Simulation summary

SiMe3Cl adsorbed on bare NiSi(010), in the setting Pnma, whose b is the shortest axis, coverage 0.89 per nm², intact; r2SCAN+rVV10 (remark: the thin slab distorts; the surface is metastable, as it has a lower form; at best metastable, as a reacted form is lower in r2SCAN+rVV10); shortest bond from adsorbate Cl to surface Ni 2.44 Å; largest change in Si-Cl bond length on adsorption 0.050 Å